DFT results

The reaction Hf* + 4 F* + Hacnac(g) → Hf vacancy + HfF3(acnac)(g) + HF(g) (acnac = 4-iminopent-2-en-2-olate) at a top Hf atom (originally bonded to 6 F; already out on the surface, 6.3 Å from its lattice site) on fluorinated m-HfO2(-111) with 18.3 F/nm² (rebuilt surface structure, A_cell = 1.31 nm²) was studied in ωB97M-V//r2SCAN+rVV10 (remark: r2SCAN+rVV10 missed its lab check on which materials etch; the surface has many rebuilt forms, and lower ones may exist; the surface is metastable, as it has a lower form), where its overall energy of reaction per atom etched equals 2.28 eV.

Within RPBE//r2SCAN+rVV10, the etch reaction ZnF2(s) + 2 PEt3(g) → ZnF2(PEt3)2(g) of ZnF2 bulk phase (P42/mnm) (remark: only r2SCAN+rVV10 has a lab check's verdict) is found to have an overall energy of reaction per atom etched of 0.07 eV.

Within ωB97M-V//r2SCAN+rVV10, the reaction Hf* + 4 F* + 2 Ga(NMe2)3(g) → Hf vacancy + HfF2(NMe2)2(g) + 2 GaF(NMe2)2(g) at a top Hf atom (originally bonded to 6 F) on (-111) HfF4 surface (1.78 nm² supercell) (remark: r2SCAN+rVV10 missed its lab check on which materials etch) is found to have an overall energy of reaction per atom etched of 3.80 eV.

The etch reaction InF3(s) + 2 THF(g) → InF3(THF)2(g) of InF3 bulk phase (R-3c) was studied in RPBE//r2SCAN+rVV10 (remark: only r2SCAN+rVV10 has a lab check's verdict), where its overall energy of reaction per atom etched equals 0.71 eV.